Computed values

* otherwise H-passivated Ge(110) surface, reaction SiH3CH3(g) → SiH2CH3* + H* (dissociative adsorption) at two bonded surface atoms (bare Ge and bare Ge), A = 1.36 nm² per surface cell: r2SCAN+rVV10 (remark: not checked against measurements) adsorption energy before reaction (negative if bound) -0.41 eV, reaction energy (from the separated reactants to the product) -1.67 eV
* amorphous SiO<sub>2</sub> surface with an OH density of 4.1 nm⁻², etch step (*O)SiF3 + HF(g) → *OH + SiF4(g) (HF breaking the last Si-O back bond; once the site has reacted with 1 HF), Si site with initial d(Si–F) = 1.56, 1.57, 1.57 Å and d(Si–O) = 1.59 Å, 1.45 nm² supercell: r2SCAN+rVV10 (remark: not checked against measurements; one patch of a glass that a learned potential made; one site of one small amorphous model; the surface is metastable, as it has a lower form) adsorption energy before reaction (negative if bound) -0.77 eV, reaction energy (from the separated reactants to the separated products) -0.03 eV, reaction energy (from the separated reactants to the separated products, at the best site found) -0.16 eV, reaction energy (from the separated reactants to the adsorbed products, before desorption) -0.44 eV, desorption energy of the gaseous product 0.40 eV
* Cl-covered Si(001)-2×1, reaction H2(g) + Cl* → H* + HCl(g) (exchange with a surface group; the two bonds swap partners) at a surface Si atom, A = 2.36 nm² per surface cell: rev-vdW-DF2//r2SCAN+rVV10 (remark: not checked against measurements) adsorption energy before reaction (negative if bound) -0.04 eV, reaction energy (from the separated reactants to the separated products) 0.77 eV, reaction energy (from the separated reactants to the adsorbed products, before desorption) 0.64 eV, desorption energy of the gaseous product 0.13 eV
* clean Ru(0001), reaction N2H4 → NHNH2* + H* (dissociative adsorption), A = 1.01 nm² per surface cell: r2SCAN+rVV10 (remark: not checked against measurements) adsorption energy before reaction (negative if bound) -1.90 eV, reaction energy (from the separated reactants to the product) -2.69 eV
* amorphous Si<sub>3</sub>N<sub>4</sub> terminated with 4.3 F atoms and 4.3 NH groups per nm², etch step (*N)SiF3 + H2O(g) → *NH + SiF3(OH)(g) (H2O breaking the last Si-N back bond; once the site has reacted with 2 HF), at the silicon atom originally bound to fluorine at 1.57, 1.57 and 1.58 Å and to nitrogen at 1.68 Å, with the 1.68 Å bond being cleaved, 1.16 nm² slab model: r2SCAN+rVV10 (remark: not checked against measurements; one patch of a glass that a learned potential made; one site of one small amorphous model; the reference surface relaxed to a lower form; the surface is metastable, as it has a lower form) adsorption energy before reaction (negative if bound) -0.69 eV, reaction energy (from the separated reactants to the separated products, at the best site found) -0.07 eV
* amorphous HfO<sub>2</sub> surface with an OH density of 6.7 nm⁻², etch step *Hf + *OH + HF(g) → *Hf-F + H2O(g) (HF turning OH into H2O), surface area of 1.19 nm² per cell: RPBE//r2SCAN+rVV10 (remark: not checked against measurements; one patch of a glass that a learned potential made) adsorption energy before reaction (negative if bound) -0.63 eV, reaction energy (from the separated reactants to the separated products, at the best site found) -0.79 eV
* amorphous InGaZnO<sub>4</sub> surface with an OH density of 6.9 nm⁻², reaction O-InCl2* + H2O → O-InCl(OH)* + HCl (co-reactant's ligand exchange; following O-H* + InCl3 → O-InCl2* + HCl; the grafted In is bonded to three O of the surface), A = 1.16 nm² per surface cell: r2SCAN+rVV10 (remark: not checked against measurements; one patch of a glass that a learned potential made) adsorption energy before reaction (negative if bound) -1.15 eV, reaction energy (from the separated reactants to the separated products) 0.57 eV
* pristine GaAs(110), etch step HCl(g) → Cl (on 1 Ga) + H (on 1 As) (HCl splitting its H-Cl bond, starting over Ga and As), simulation cell of 1.35 nm²: HSE06-D3(BJ)//r2SCAN+rVV10 (remark: not checked against measurements) adsorption energy before reaction (negative if bound) -0.36 eV, reaction energy (from the separated reactants to the product) -1.34 eV
* InP(001)-2×2:H, reaction Ga(C2H5)3(g) + H* → Ga(C2H5)2* + C2H6(g) (exchange with a surface group; the molecule's C atom bonds to the surface group's H atom, and the rest of the molecule stays on the surface) at a surface P atom, one H per dimer, 1.39 nm² cell: HSE06-D3(BJ)//r2SCAN+rVV10 (remark: not checked against measurements) adsorption energy before reaction (negative if bound) -1.46 eV, reaction energy (from the separated reactants to the separated products) -1.79 eV, reaction energy (from the separated reactants to the adsorbed products, before desorption) -1.69 eV
* Si(001)-(2×1) with all other surface sites capped by H, reaction SiH3CH3(g) → SiH2CH3* + H* (dissociative adsorption; SiH2CH3 goes to the Ge atom and H to the Si atom) at the two atoms of one dimer (bare Si and bare Ge), A = 2.36 nm² per surface cell: ωB97M-V//r2SCAN+rVV10 (remark: not checked against measurements) adsorption energy before reaction (negative if bound) -0.60 eV, reaction energy (from the separated reactants to the product) -2.30 eV
* α-Al<sub>2</sub>O<sub>3</sub>(0001), hydroxylated, 15.3 bridging OH groups/nm², reaction O-H* + SiH4 → O-SiH3* + H2 (first ligand exchange), A = 1.37 nm² per surface cell: RPBE//r2SCAN+rVV10 (remark: not checked against measurements) adsorption energy before reaction (negative if bound) 0.18 eV, reaction energy (from the separated reactants to the separated products) 1.18 eV, reaction energy (from the separated reactants to the separated products, at the best site found) -0.38 eV, reaction energy (from the separated reactants to the adsorbed products, before desorption) 1.21 eV, desorption energy of the gaseous product -0.03 eV
* amorphous Ta<sub>2</sub>O<sub>5</sub> surface with an OH density of 4.7 nm⁻², reaction O-H* + Zr(NMe2)4 → O-Zr(NMe2)3* + HNMe2 (first ligand exchange), A = 1.27 nm² per surface cell: ωB97M-V//r2SCAN+rVV10 (remark: not checked against measurements; one patch of a glass that a learned potential made) adsorption energy before reaction (negative if bound) -1.61 eV, reaction energy (from the separated reactants to the adsorbed products, before desorption) -2.21 eV
* defective α-AlF<sub>3</sub>(01-12) surface with one AlF<sub>3</sub> added as an ad-unit, ligand transfer F* + SiBr4 → Br* + SiFBr3, which hands Br to the added Al atom (originally bonded to 5 F), surface area of 1.92 nm² per cell: rev-vdW-DF2//r2SCAN+rVV10 (remark: not checked against measurements) adsorption energy before reaction (negative if bound) -0.57 eV, reaction energy (from the separated reactants to the adsorbed products, before desorption) -0.33 eV, reaction energy (from the separated reactants to the separated products, in the surface's lowest form found) -0.12 eV
* otherwise H-terminated 4H-SiC(0001) with bilayer steps, reaction NH3(g) → NH2* + H* (dissociative adsorption) at two neighbouring atoms of a step's edge (bare C and bare C), A = 2.62 nm² per surface cell: RPBE//r2SCAN+rVV10 (remark: not checked against measurements) adsorption energy before reaction (negative if bound) -0.63 eV, reaction energy (from the separated reactants to the product) -2.19 eV
* clean Mo(110), reaction AlMe3 → AlMe2* + Me* (dissociative adsorption), A = 1.12 nm² per surface cell: rev-vdW-DF2//r2SCAN+rVV10 (remark: not checked against measurements) adsorption energy before reaction (negative if bound) -1.85 eV, reaction energy (from the separated reactants to the product) -2.39 eV
* H-passivated GaN(0001), except at the reaction site, reaction AlCH3(g) + NH2* → NH(AlH(CH3))* (insertion in a surface bond) at a surface Ga atom, H-covered to 0.75 monolayer, next to an H-covered Ga, 1.05 nm² periodic surface cell: ωB97M-V//r2SCAN+rVV10 (remark: not checked against measurements; the surface rearranged as it relaxed) adsorption energy before reaction (negative if bound) -3.61 eV, reaction energy (from the separated reactants to the product) -3.24 eV
* AlN(11-20) clean surface, reaction NH3(g) → NH2* + H* (dissociative adsorption; NH2 goes to the Al atom and H to the N atom) at two bonded surface atoms (bare Al and bare N), A = 1.07 nm² per surface cell: ωB97M-V//r2SCAN+rVV10 (remark: not checked against measurements) adsorption energy before reaction (negative if bound) -1.94 eV, reaction energy (from the separated reactants to the product) -1.60 eV
* clean Ge0.875Sn0.125(001)-2×1, strained to the lattice of Ge (−1.9%), reaction SiH2Cl2(g) → SiHCl2* + H* (dissociative adsorption) at the two atoms of one dimer (bare Ge and bare Ge), 2.56 nm² cell: RPBE//r2SCAN+rVV10 (remark: not checked against measurements; one random arrangement of the alloy) adsorption energy before reaction (negative if bound) 0.25 eV, reaction energy (from the separated reactants to the product) -0.78 eV
* (100) surface of HfF<sub>4</sub>, ligand transfer F* + Hacac → acac* + HF, which hands acac to a top Hf atom (originally bonded to 6 F), surface area of 1.52 nm² per cell: rev-vdW-DF2//r2SCAN+rVV10 (remark: not checked against measurements) adsorption energy before reaction (negative if bound) -1.70 eV, reaction energy (from the separated reactants to the separated products) -0.91 eV, reaction energy (from the separated reactants to the adsorbed products, before desorption) -1.27 eV, desorption energy of the gaseous product 0.36 eV, reaction energy (from the separated reactants to the separated products, in the surface's lowest form found) -1.00 eV
* hydroxylated (-111) surface of monoclinic ZrO<sub>2</sub>, bearing 4.5 bridging OH groups per square nanometre, reaction O-H* + HfCl4 → O-HfCl3* + HCl (first ligand exchange), A = 1.33 nm² per surface cell: RPBE//r2SCAN+rVV10 (remark: not checked against measurements; a more strongly bound state lies off this path) adsorption energy before reaction (negative if bound) -1.15 eV